Simulation summary

Calculations on Nb2CAl MAX phase (P63/mmc, #194) with DFT (PBEsol) yield a frequency of the lowest Γ-point optical mode (negative values denote imaginary frequencies) of 84.16 1/cm.

With MACE-MPA-0 (machine-learned potential), we obtain for TaWN2 (Pmm2, #25) a frequency of the lowest Γ-point optical mode (negative values denote imaginary frequencies) of 118.6 1/cm.